First-principles data

* intermetallic ScZr2Co, slab cut parallel to the (100) plane, slab thickness of about 9 Å, indexed in the ordered cell, Co atoms nearest the surface replaced with Ni: DFT-r2SCAN computed band gap 0.0 eV
* intermetallic In4Sn(100) surface (No. 125), film thickness 12.9 Å: DFT-HSE06 computed band gap 0.0 eV
* yttrium lead telluride (Y2PbTe4) (No. 12): DFT-HSE06 computed band gap 1.1 eV
* KNaGe2As2, (11-20) film, about 8 Å thick: DFT-HSE06 computed band gap 1.0 eV
* In6GaBi2 (C2/m), (110) surface, 9.3 Å film: DFT (LDA) computed band gap 0.0 eV
* intermetallic CoCu8(001) surface (No. 139), film thickness 7.1 Å: vdW-DF-C09 computed band gap 0.0 eV
* intermetallic HfAgZn(001) surface (No. 129), film thickness 10.7 Å: DFT-r2SCAN computed band gap 0.0 eV
* magnesium zirconium nitride (MgZrN2) (No. 62), (001) slab, film thickness 11.1 Å: DFT-HSE06 computed band gap 2.5 eV
* gold silicide (Au4Si) (No. 20), (100) slab, film thickness 11.7 Å: DFT-PBEsol computed band gap 0.0 eV
* MoOBr4 (P1): M06-HF computed band gap 6.4 eV
* antifluorite K2O (Fm-3m): TPSSh computed band gap 2.9 eV
* vanadium molybdenum germanide (VMo4Ge3) (No. 140), (101) slab, film thickness 10.9 Å: vdW-DF3-opt1 computed band gap 0.0 eV
* KH2N(100) surface (No. 18), film thickness 9.2 Å: DFT-PBEsol computed band gap 2.0 eV
* Li2YO6I(11-20) surface (No. 148), film thickness 5.1 Å: DFT-PBEsol computed band gap 1.0 eV
* InAl2NAs2(11-20) surface (No. 156), film thickness 9.6 Å: r²SCAN+rVV10 computed band gap 0.9 eV
* intermetallic Fe3Ni2 (No. 53): DFT (LDA) computed band gap 0.0 eV